Computed values

[rev-vdW-DF2 on r2SCAN+rVV10 geometries] amorphous Si36O75H6 cell representing SiO2 with one OH per six silicon atoms, one NH3 molecule, diffusion bottleneck of a single cell, in an Si10O10 ring, centered 2.21 Å from the closest atom of the guest-free glass, closest contact d(H–O) = 2.02 Å (remark: not checked against measurements; the glass is a bond-switching model; a lower path may be missing): permeation energy barrier ΔE_perm (top of the easiest pathway through the glass, with the free gas as zero) = 0.43 eV, migration barrier from the lowest-energy site to the highest saddle point on the most favorable path through the glass = 1.34 eV
[rev-vdW-DF2] H(ads) on Ir(111) with an existing CN coverage of 6.8 nm⁻², in-plane cell area 1.03 nm² (remark: this method missed its lab check on clean surfaces; the layer rearranges into a higher form than its reference, and a lower one may exist; the search may have missed a lower arrangement of the layer): E_f [reference species: H2(g)] = -0.19 eV, change in adsorption energy relative to the clean surface (positive = weaker binding) = 0.31 eV
[r²SCAN] monoclinic HfO2 (P21/c), Ba on Hf's site, charge -2 (remark: such values missed their lab check): initial-state chemical shift of the oxygen 1s binding energy, referenced to the perfect host, for the atom with the 3rd highest value among 3 distinct kinds located 2.4 Å from the centre of the defect = -1.08 eV, initial-state O 1s core-level shift (ΔBE) from pristine bulk for one atom in the shell 2.4 Å from the defect center, ranked 2nd of the shell's 3 site classes by decreasing value = -0.91 eV, initial-state ΔE_B(O 1s), defective minus perfect crystal, for a single atom 2.4 Å from the defect centre (highest signed value of 3 site types there) = -0.80 eV, O 1s E_B(defective) − E_B(pristine) in the initial-state picture for an atom 2.5 Å from the defect centre = -0.71 eV, mean initial-state O 1s binding energy shift of 3 atoms at 2.6 Å from the defect centre, relative to the pristine crystal = -0.86 eV, O 1s E_B(defective) − E_B(pristine) in the initial-state picture for an atom 3.5 Å from the defect centre = -0.23 eV
[GGA-PBEsol] the C54 TiSi2(001) / 6.8 B atoms per nm² / C54 TiSi2(001) junction, listed from the bottom up, close-packed rows parallel, with a the shortest axis and c the longest (remark: the same calculation in r2SCAN missed its lab check; an idealized interface; the parted faces rebuild; a lower structure may exist): W_sep (weakest cleavage plane) = 3.67 J m-2
[transition-state theory on r2SCAN+rVV10] NH2/NH-terminated amorphous Si3N4 (4.3 NH2/nm², 4.3 NH/nm²), (cyclopentadienyl)tris(dimethylamido)hafnium adsorbed on a full inhibitor layer of hexafluoroacetylacetone (enol) (bound by Hhfac + NH2* → C5HO2F6* + NH3; 1.7 per nm²), 1.16 nm² supercell, gas pressure 10 Pa (remark: not checked against measurements; one patch of a glass that a learned potential made; the slab has a lower form; with estimated vibrations): lg θ_eq for molecular adsorption at 250 °C, with no reactions considered = -9.2
[r2SCAN+rVV10] SiO2 (amorphous, low density), one N2 molecule, static geometry at the minimum-energy site of one simulation cell, centre 3.26 Å from the closest atom of the guest-free glass, closest contact N···O = 3.17 Å (remark: the glass is a bond-switching model): net charge of the molecule from Bader analysis = -0.01 e, molecular bond distance d_mol = 1.112 Å, max. glass-atom displacement = 0.02 Å, ΔE_strain of the amorphous host = 0.00 eV
[CCSD(T)//PBE0-D3(BJ)] gas-phase reaction Ga(NH2)3 → Ga(NH2)2 + NH2 (remark: not checked against measurements): BDE at 298 K = 378.9 kJ mol⁻¹
[ωB97X-D3(BJ)] gaseous Mo(CO)(PF3), name: carbonyl(trifluorophosphine)molybdenum (remark: a ground state's spin is unsure): ZPE = 0.507 eV, harmonic frequency of the softest vibrational mode = 12 1/cm, largest harmonic wavenumber = 2003 1/cm